Computed values

r2SCAN+D3(BJ) run on Ga₆In₂SSe₇ (space group P3m1, #156), ε_biax = +1% in the (0001) plane (remark: without LO-TO splitting) finished: top optical phonon = 312 cm-1
DFT (r2SCAN) run on chalcopyrite As₂SnZn, ε_biax = -1% in the (001) plane (remark: without LO-TO splitting) finished: top optical phonon = 241 cm-1
DFT (r2SCAN) run on CdMgTe₅Zn₃ (space group R3m, #160) (remark: without LO-TO splitting) finished: top optical phonon = 281 cm-1
DFT (LDA) run on In₂O₅Pb₃Se (space group P4/mmm, #123) (remark: without LO-TO splitting) finished: top optical phonon = 701 cm-1
DFT (r2SCAN) run on Al₃CuSb₂Te₂ (space group P-4m2, #115) (remark: without LO-TO splitting) finished: top optical phonon = 349 cm-1
DFT (r2SCAN) run on Mn3CdN (space group Pm-3m), on the lattice of Mn3ZnN (remark: without LO-TO splitting) finished: top optical phonon = 647 cm-1
DFT-PBEsol run on L12 Ni₃Si (remark: without LO-TO splitting) finished: top optical phonon = 338 cm-1
DFT-PBEsol run on Ba₂Bi₃ (space group Immm, #71) (remark: without LO-TO splitting) finished: top optical phonon = 109 cm-1
DFT (r2SCAN) run on CoNiO₂ (space group R-3m, #166), +3.6% equibiaxial strain in (0001), other strain components zero (remark: without LO-TO splitting) finished: top optical phonon = 704 cm-1
non-SCC DFTB (tight binding) run on C₃Si₅ (space group R3m, #160), +2% axial strain in the [0001] direction (remark: doubtful: it relaxed to a cell whose proportions differ from the given one's by over 8%; without LO-TO splitting) finished: top optical phonon = 993 cm-1
DFT (r2SCAN) run on W5Mo4 (space group I4/mmm), -3% biaxial strain in the (100) plane, other dimensions held (remark: without LO-TO splitting) finished: top optical phonon = 283 cm-1
DFT-PBEsol run on Mg5SSe4 (space group Immm), +3.6% uniaxial strain along [010] (remark: without LO-TO splitting) finished: top optical phonon = 322 cm-1